Computed values

Calculations on C on O's site with added F near the interface of amorphous SiO2 on amorphous InGaZnO4 (model 2) (3.7 Å into the amorphous InGaZnO4 from interface 1) with DFT-HSE06 (remark: one site in one model; a metastable level; the glass itself may hold the carrier; includes a wider rearrangement of the stack; an unsure charge correction; this method missed its lab check) yield a thermodynamic transition level ε(+4/+3) relative to the valence band maximum of amorphous InGaZnO4 of 0.65 eV.
Calculations on C on O's site with added F near the interface of amorphous HfO2 on amorphous InGaZnO4 (0.9 Å into the amorphous InGaZnO4 from interface 1) with DFT-r2SCAN (remark: one site in one model; one charge is only metastable; the glass itself may hold the carrier; includes a wider rearrangement of the stack; an unsure charge correction; the same calculation in HSE06 missed its lab check) yield a thermodynamic transition level ε(+5/+3) relative to the valence band maximum of amorphous InGaZnO4 of 2.21 eV.
Calculations on V_O plus 2 N replacing 2 neighboring O, near the a-Al2O3/a-InGaZnO4 heterointerface (0.2 Å into the a-InGaZnO4 from interface 1) with HISS (remark: one site in one model; involves a charge at which two N have bonded as N2 or its anion; the defect moves or rebonds away from this site; includes a wider rearrangement of the stack; an unsure charge correction; the same calculation in HSE06 missed its lab check) yield a thermodynamic transition level ε(+3/0) relative to the valence band maximum of amorphous InGaZnO4 of 3.27 eV.